{"formula": "baddeleyite-type HfO2", "case": "lutetium on the hafnium site adjacent to titanium on the hafnium site, charge +2, spin 3/2, about C1 symmetry, nucleus: O with 1 Ti at 1.83 Å, 1 Lu at 2.27 Å and 1 Hf at 2.32 Å, 2.55 Å from the atom with the most spin", "xc": "HSE06", "Fermi contact hyperfine coupling a_iso of ¹⁷O [MHz]": -11.5, "anisotropic ¹⁷O hyperfine coupling constant b (A∥ = a + 2b) [MHz]": 5.53, "Voronoi spin population of the atom [electrons]": 0.193, "s-projected spin magnetization within the atom's PAW sphere [electrons]": 0.006, "p-orbital spin population in the atom's PAW sphere [electrons]": 0.173}
{"formula": "α-Al2O3", "sg": "R-3c, #167", "case": "ruthenium on the aluminum site, charge +2, spin 3/2, about C3 symmetry, nucleus: O with 1 Ru at 1.89 Å and 3 Al at 1.91 to 2.06 Å, 1.89 Å from the atom with the most spin, mean of 3 alike", "xc": "PBEsol on HSE06 geometries", "Fermi contact hyperfine coupling a_iso of ¹⁷O [MHz]": -2.48, "anisotropic ¹⁷O hyperfine coupling constant b (A∥ = a + 2b) [MHz]": 5.68, "¹⁷O NQCC [MHz]": -2.99, "Voronoi spin population of the atom [electrons]": 0.208}